First-principles data

optB88-vdW//rev-vdW-DF2 predicts that dissociation of adsorbed Si$_{2}$Cl$_{6}$ into SiCl$_{2}$SiCl$_{3}$* and Cl* on Si-terminated NbSi$_{2}$(10$\bar{1}$2) bearing 3.3 N(CH$_{3}$)$_{2}$ per nm² (in-plane cell area 1.53 nm²) (remark: the same calculation in rev-vdW-DF2 missed its lab check on clean surfaces' barriers; the layer rearranges into a higher form than its reference, and a lower one may exist; the search may have missed a lower arrangement of the layer; getting through the layer probably has a higher barrier) has an E$_{TS}$ relative to the gas-phase reactant of -0.73 eV.